First-principles data

Ir$_2$Hf (Fd$\bar{3}$m), fixed HfCo$_2$ cell
functional: DFT (LDA)
D(E$_F$): 0.635 states/eV per atom

YB$_6$ (Pm$\bar{3}$m)
functional: DFT-r2SCAN
D(E$_F$): 0.118 states/eV per atom